ordered W0.25Mo0.75N (Fmm2, No. 42), -1.6% strain applied along the [010] axis / PET-MAD-S 1.6 (machine-learned potential) / V/N: 10 Å³/atom